{"compound": "Ge(100)-(2×1):H,OH (one of each per dimer, OH at the same end of every dimer in a row)", "system": "band of the symmetric C-H stretch of CH3 bonded to N (mixed with the C-H stretch of CH2 bonded to C and N; 3 modes per cell) at the reacting site after the step O-H* + Hf(NEtMe)4 → O-Hf(NEtMe)3* + HNEtMe, 1.3 nm² supercell", "method": "DFT-PBEsol", "remark": "not checked against measurements; the product may have lower forms", "out-of-plane IR intensity per cell [km/mol]": 120}
{"compound": "HfO2 (amorphous, surface OH: 6.7 nm⁻²)", "system": "band of the bend of OH bonded to Hf (mixed with the bend of OH bonded to two Hf; the lower in wavenumber of 2 such; one mode per cell), 1.2 nm² supercell", "method": "rev-vdW-DF2", "remark": "not checked against measurements; one small patch, and a learned potential made the glass", "out-of-plane IR intensity per cell [km/mol]": 6.7}
{"compound": "hydroxylated α-cristobalite SiO2(101) (single silanols, 4.9 OH/nm²)", "system": "band of the bend of OH bonded to Si (mixed with the motion of the slab's own bonds; Si-O stretch of OH bonded to Si; the higher in wavenumber of 2 such; 5 modes per cell) at the reacting site before the step O-H* + MoOCl4 → O-MoOCl3* + HCl, 1.6 nm² supercell", "method": "DFT-PBEsol", "remark": "not checked against measurements; rough, from few k-points", "absolute IR intensity A per cell (E ∥ surface, both directions summed) [km/mol]": 420}
{"compound": "otherwise H-covered Si(110)", "system": "band of the bend of SiH bonded to two Cl and Si (the higher in wavenumber of 2 such; one mode per cell) at the reacting site after the step SiH2Cl2(g) → SiHCl2* + H* (at two bonded surface atoms (bare Si and bare Si)), 1.3 nm² cell", "method": "DFT-PBEsol", "remark": "not checked against measurements; the product may have lower forms; rough, from few k-points", "absolute IR intensity A per cell (E ∥ surface, both directions summed) [km/mol]": 79}
{"compound": "β-Si3N4(0001) with 6.0 NH2 and 6.0 NH per nm²", "system": "band of the bend of CH bonded to two C and Hf (the 5th highest in wavenumber of 5 such; 3 modes per cell) at the reacting site after the step N-H* + HfCp(NMe2)3 → N-Hf(C5H5)(NMe2)2* + HNMe2, 1.5 nm² cell", "method": "DFT-PBEsol", "remark": "not checked against measurements; the product may have lower forms", "out-of-plane IR intensity per cell [km/mol]": 24}
{"compound": "saturated AlN(10-10) with one Al–NH2 bond per topmost Al and one N–H bond per topmost N", "system": "band of the symmetric N-H stretch of weakly hydrogen-bonded NH2 bonded to Al (6 modes per cell), 0.9 nm² supercell", "method": "DFT-PBEsol", "remark": "not checked against measurements; rough, from few k-points", "absolute IR intensity A per cell (E ∥ surface, both directions summed) [km/mol]": 1200}
{"compound": "clean Si0.5Ge0.5(001)-2×1", "system": "band of the antisymmetric Ge-H stretch of GeH3 bonded to Si (one mode per cell) at the reacting site after the step GeH4(g) → GeH3* + H* (at the two atoms of one dimer (bare Si and bare Si)), 2.5 nm² supercell", "method": "DFT-PBEsol", "remark": "not checked against measurements; the product may have lower forms; rough, from few k-points", "absolute IR intensity A per cell (E ∥ surface, both directions summed) [km/mol]": 170}
{"compound": "hydroxylated α-Al2O3(0001), with 15.3 bridging OH per nm²", "system": "band of the antisymmetric Mo-F stretch of F bonded to Mo (mixed with the skeletal bend at Al bonded to six O; one mode per cell) at the reacting site after the step O-H* + O-MoF5* → (O)2MoF4* + HF (earlier: MoF6 binds at O-H and loses F as HF), 1.4 nm² cell", "method": "DFT-PBEsol", "remark": "not checked against measurements; the product may have lower forms; less sure, as it couples to atoms that were held", "out-of-plane IR intensity per cell [km/mol]": 0.0}